Simulation summary

Q: What does r2SCAN meta-GGA give for In2Mg5 (space group Ibam) (r2SCAN structure, axes c < a < b)?
A: The Sharvin conductance per unit area through the (001) plane is 0.450 ×10¹⁵ S/m², the Sharvin conductance per unit area through the (100) plane is 0.451 ×10¹⁵ S/m², the Sharvin conductance per unit area through the (010) plane is 0.491 ×10¹⁵ S/m², the Sharvin conductance per unit area through the (110) plane is 0.474 ×10¹⁵ S/m², the Sharvin conductance per unit area through the (101) plane is 0.468 ×10¹⁵ S/m² and the Sharvin conductance per unit area through the (011) plane is 0.456 ×10¹⁵ S/m².

Q: What does DFT (PBEsol) give for IrSrP (space group P213) (r2SCAN structure)?
A: The Sharvin conductance per unit area through the (001) plane is 0.185 ×10¹⁵ S/m², the Sharvin conductance per unit area through the (110) plane is 0.193 ×10¹⁵ S/m² and the Sharvin conductance per unit area through the (111) plane is 0.204 ×10¹⁵ S/m².

Task: estimate the r2SCAN meta-GGA result for CuZrGeAs (space group P4/nmm) (r2SCAN structure).
Answer: Sharvin conductance per unit area through the (001) plane 0.111 ×10¹⁵ S/m², Sharvin conductance per unit area through the (100) plane 0.248 ×10¹⁵ S/m², Sharvin conductance per unit area through the (110) plane 0.213 ×10¹⁵ S/m², Sharvin conductance per unit area through the (101) plane 0.236 ×10¹⁵ S/m² and Sharvin conductance per unit area through the (111) plane 0.209 ×10¹⁵ S/m²

Task: estimate the HSE06 hybrid DFT result for TlPt5As (space group P4/mmm) (r2SCAN structure).
Answer: Sharvin conductance per unit area through the (001) plane 0.194 ×10¹⁵ S/m², Sharvin conductance per unit area through the (100) plane 0.143 ×10¹⁵ S/m², Sharvin conductance per unit area through the (110) plane 0.148 ×10¹⁵ S/m², Sharvin conductance per unit area through the (101) plane 0.157 ×10¹⁵ S/m² and Sharvin conductance per unit area through the (111) plane 0.154 ×10¹⁵ S/m²